cubic MgTi3N4 (#221), spin-orbit: if heavy; linear response in r2SCAN; electron-phonon interaction constant λ: 0.50
Ti3CAs (Cmcm); linear response in r2SCAN; electron-phonon interaction constant λ: 0.30
Pd3Ge4 (R-3m); linear response in r2SCAN; electron-phonon interaction constant λ: 1.14
tetragonal Sc8InS4 (#87); linear response in r2SCAN; electron-phonon interaction constant λ: 0.17
In3SiO6 (R-3); linear response in r2SCAN; electron-phonon interaction constant λ: 0.69
tetragonal La5As4Br (#87); linear response in r2SCAN; electron-phonon interaction constant λ: 0.23
Sc3CuO (Cmcm); linear response in r2SCAN; electron-phonon interaction constant λ: 0.51
Tm3AsS2 (Immm); linear response in r2SCAN; electron-phonon interaction constant λ: 0.43
orthorhombic Nb5B6 (#65); linear response in r2SCAN; electron-phonon interaction constant λ: 0.33
rhombohedral YZrN2 (#166), spin-orbit: if heavy; linear response in r2SCAN; electron-phonon interaction constant λ: 0.46
Ti3Si2 (P4/mbm); linear response in r2SCAN; electron-phonon interaction constant λ: 0.32
monoclinic Y2Mo2C3 (#12); linear response in r2SCAN; electron-phonon interaction constant λ: 0.18